| crystal | case | method | remark | result |
|---|---|---|---|---|
| pristine (001) facet of C54-type TiSi2 | C atom (bonded to 3 H and Si; one of 3 alike) of intact adsorbed SiHMe3, adsorbed at an areal density of 0.64/nm² | r2SCAN ΔSCF on r2SCAN+rVV10 geometries | its lab check passed, but had no case like this; the thin slab distorts; the surface is metastable, as it has a lower form; at best metastable, as a reacted form is lower; the hole is probably overscreened in this small cell | core-level C 1s binding energy (from the Fermi level, calibrated to one measured line) 285.03 eV |
| Ru(0001), with a quarter layer of O in hcp hollows (2×2) | C atom (bonded to 2 H, N and C; C-N 1.48 Å, C-C 1.54 Å) of intact adsorbed trimethyl(pyrrolidino)silane, coverage 0.99 per nm² | r2SCAN ΔSCF on r2SCAN+rVV10 geometries | its lab check passed, but had no case like this; the hole is probably overscreened in this small cell | core-level C 1s binding energy (from the Fermi level, calibrated to one measured line) 285.46 eV |
| amorphous Si2N2O with 1.7 NH2, 3.4 OH and 3.4 NH per nm² | C atom (in C5HF6O2, which has no bond to the surface; bonded to 3 F and C; one of 2 alike) of reacted hexafluoroacetylacetone (enol) (split into C5HF6O2 (with no bond to the surface) and H (on N)), adsorbed at an areal density of 0.85/nm² | r2SCAN ΔSCF on r2SCAN+rVV10 geometries | its lab check passed, but had no case like this; one small patch, and a learned potential made the glass; the surface is metastable, as it has a lower form; other products may be lower | core-level C 1s binding energy (from the vacuum level of the adsorbate-free surface, calibrated to one measured line) 296.53 eV |
| silanol-terminated SiO2 (α-cristobalite, (101) face) with 4.9 single ≡Si–OH sites per nm² | C atom (in C12H31AlN3; bonded to 3 H and C; 1.6 Å above the adsorbate-free surface's top heavy atom; one of 3 alike) of reacted Al(NEt2)3 (turned into C12H31AlN3 (with H from the slab, on O)), adsorbed at an areal density of 0.61/nm² | HSE06 ΔSCF on r2SCAN+rVV10 geometries | its lab check passed, but had no case like this; other products may be lower | core-level C 1s binding energy (from the vacuum level of the adsorbate-free surface, calibrated to one measured line) 290.06 eV |
| amorphous HfO2 with 6.7 OH per nm² | C atom (bonded to 3 H and Al; C-Al 1.96 Å) of intact adsorbed AlMe2Cl, coverage 0.84 per nm² | r2SCAN ΔSCF on r2SCAN+rVV10 geometries | its lab check passed, but had no case like this; one small patch, and a learned potential made the glass | core-level C 1s binding energy (from the vacuum level of the adsorbate-free surface, calibrated to one measured line) 287.54 eV |
| adsorbate-free CoSi2(111) cut to expose an intact Si-Co-Si sandwich layer | C atom (in CO; bonded to O, and to Co of the surface) of reacted W(CO)6 (split into C5O5W (on Co and Si) and CO (on Co)), adsorbed at an areal density of 0.91/nm² | r2SCAN ΔSCF on r2SCAN+rVV10 geometries | its lab check passed, but had no case like this; other products may be lower | core-level C 1s binding energy (from the Fermi level, calibrated to one measured line) 285.99 eV |
| bare (0001) β-Si3N4 | C atom (in C2H5; bonded to 3 H and C) of reacted ZnEt2 (split into C2H5Zn (on N and Si) and C2H5 (on Si)), adsorbed at an areal density of 0.67/nm² | HSE06 ΔSCF on r2SCAN+rVV10 geometries | its lab check passed, but had no case like this; the surface is metastable, as it has a lower form; other products may be lower | core-level C 1s binding energy (from the vacuum level of the adsorbate-free surface, calibrated to one measured line) 289.79 eV |
| bare Mo(110) surface | C atom (bonded to 2 H and 2 C; one of 2 alike) of intact adsorbed tricarbonyl(1,3-cyclohexadiene)ruthenium, adsorbed at an areal density of 0.89/nm² | RPBE ΔSCF on r2SCAN+rVV10 geometries | its lab check passed, but had no case like this; a charge-transfer final state, so the main line may lie higher | core-level C 1s binding energy (from the Fermi level, calibrated to one measured line) 284.81 eV |
| bare (0001) surface of α-Al2O3 | C atom (in C9H24HfN3; bonded to 3 H and C; 3.2 Å above the adsorbate-free surface's top heavy atom; one of 2 alike) of the adsorbed product of the step Hf(NEtMe)4 → Hf(NEtMe)3* + NEtMe*, adsorbed at an areal density of 0.73/nm² | HSE06 ΔSCF on r2SCAN+rVV10 geometries | its lab check passed, but had no case like this; the product may have lower forms | core-level C 1s binding energy (from the vacuum level of the adsorbate-free surface, calibrated to one measured line) 289.75 eV |
| adsorbate-free Si(100) with buckled Si-Si dimers in a p(2×2) arrangement | C atom (in CH3; bonded to 3 H, and to Si of the surface; one of 2 alike) of reacted InMe3 (split into CH3In (on Si) and 2 × CH3 (on Si)), adsorbed at an areal density of 0.85/nm² | PBEsol ΔSCF on r2SCAN+rVV10 geometries | its lab check passed, but had no case like this; other products may be lower | core-level C 1s binding energy (from the vacuum level of the adsorbate-free surface, calibrated to one measured line) 288.99 eV |
| bare NiAl(110) | C atom (in C2H3O; bonded to 3 H and C) of reacted acetic acid (split into C2H3O (on Al and Ni) and OH (on Al and Ni)), coverage 1.08 per nm² | RPBE ΔSCF on r2SCAN+rVV10 geometries | its lab check passed, but had no case like this; other products may be lower | core-level C 1s binding energy (from the Fermi level, calibrated to one measured line) 284.86 eV |
| InGaZnO4 (amorphous, bare surface) | C atom (bonded to 3 H and C; one of 2 alike) of intact adsorbed iPrOH, adsorbed at an areal density of 0.86/nm² | PBEsol ΔSCF on r2SCAN+rVV10 geometries | its lab check passed, but had no case like this; one small patch, and a learned potential made the glass | core-level C 1s binding energy (from the vacuum level of the adsorbate-free surface, calibrated to one measured line) 290.54 eV |